Simulation summary

orthorhombic Hf$_{2}$ZnC (001) [Cmcm], 8.9 Å thick; r²SCAN+SOC; computed band-gap energy: 0.0 eV
MoCoGa [F-43m]; HSE06 hybrid DFT; computed band-gap energy: 0.3 eV
tetragonal Pt$_{4}$Cu (110) [I4/m], 8.6 Å thick; r²SCAN+SOC; computed band-gap energy: 0.0 eV
cubic Fr$_{2}$Se (110) [Fm$\bar{3}$m], 8.9 Å thick; DFT (PBEsol); computed band-gap energy: 1.1 eV
tetragonal BaNiRuGe$_{2}$ [I$\bar{4}$m2]; HSE06 hybrid DFT; computed band-gap energy: 0.0 eV
orthorhombic Ca$_{2}$Cu$_{2}$Ga (100) [Immm], 6.3 Å thick; DFT-LDA; computed band-gap energy: 0.0 eV
KBr3 [P-1]; HSE06 hybrid DFT; computed band-gap energy: 2.3 eV
tetragonal Au$_{2}$SiTe$_{4}$ (101) [I$\bar{4}$2m], 10.4 Å thick; HSE06 hybrid DFT; computed band-gap energy: 0.0 eV
orthorhombic Sr$_{2}$AgGa (010) [Amm2], 9.1 Å thick; r2SCAN meta-GGA; computed band-gap energy: 0.0 eV
trigonal LaAuAsH (11$\bar{2}$0) [P3m1], 8.7 Å thick; HSE06 hybrid DFT; computed band-gap energy: 1.2 eV
monoclinic Pb$_{2}$HgS$_{3}$ (100) [C2/m], 12.0 Å thick; HISS+SOC; computed band-gap energy: 1.9 eV
Ta2NbRu [Fm-3m], (110) surface, 11.3 Å film; HSE06 hybrid DFT; computed band-gap energy: 0.0 eV